Computed values

PBEsol+DMFT run on D022-GaMn₃, +1% strain applied along the [001] axis finished: largest screened d-shell local moment in the paramagnetic phase = 2.941 μ_B, max. d-shell μ_inst = 3.276 μ_B
B1WC run on K2CdGeSe4 in I-42m finished: calculated bandgap = 2.8 eV
r2SCAN meta-GGA run on CaI₄K₂ in C2/m finished: theoretical density = 3.497 g/cc, average nearest-neighbor distance ⟨dNN⟩ = 3.258 Å, cell parameter a = 15.36 Å, cell length b = 4.599 Å, c-axis length = 9.785 Å, β (conventional cell) = 120.7 °
PBEsol+DMFT run on Mn₂NbTa in P4/mmm, at the lattice parameters of HfNbMn₂ finished: largest screened d-shell local moment in the paramagnetic phase = 0.134 μ_B, max. d-shell μ_inst = 1.827 μ_B, quasiparticle mass enhancement 1/Z = 1.243
MACE-MPA-0 (machine-learned potential) run on In7N2P4As in R3m finished: K0 = 70 GPa
WC run on Fe₇Pd in Im-3m finished: DOS within ~0.2 eV of EF = 0.760 states/eV per atom, spin polarization near EF = -34.51 %, largest single-site spin moment (m_max) = 2.701 μ_B
DFT (PBEsol) run on BaNi2Si in R-3m finished: ΘD (elastic) = 270.2 K
r2SCAN meta-GGA run on Ga₆InP₇ in R3m, under 6 GPa finished: volumetric change = -6.059 %
AM05 run on Ag₂Cu₅ in I4/mmm finished: DOS within ~0.2 eV of EF = 0.293 states/eV per atom
DFT (PBEsol) run on BiGe₂Hg₂P₃ in C2 finished: K0 = 61 GPa
DFT (PBEsol) run on CaS₂Sr in R-3m finished: reciprocal of the direction-averaged inverse hole effective mass = 0.486 m_0, Voigt–Reuss–Hill shear modulus = 37.56 GPa, Young's modulus E in the Hill approximation = 92.42 GPa, elastic stiffness c11 = 103.8 GPa, elastic stiffness c12 = 29.69 GPa
r2SCAN meta-GGA run on Cd₂Hg₂Se₅Zn in R3m, +2.4% equibiaxial strain in (10-10), other strain components zero finished: lowest q = 0 optical phonon frequency ν_opt (minus sign if imaginary) = 20.38 cm-1
PET-OMat-S (machine-learned potential) run on As₂B₃Sb in Imm2, +2.4% equibiaxial strain in (010), other strain components zero finished: strain energy Es = 15.78 meV/atom, ⟨σ∥⟩ (tension positive) = 6.479 GPa
DFT-LDA run on Ba₃La₄O₉ in R32 finished: me* = 0.54 m_0
DFT (PBEsol) run on Ca4BiTe2I in I4/mmm finished: calculated smallest direct gap = 0.878 eV
PET-OMAD-S (machine-learned potential) run on GeSiSn₂ in P-4m2 finished: cell volume per atom = 28 Å^3/atom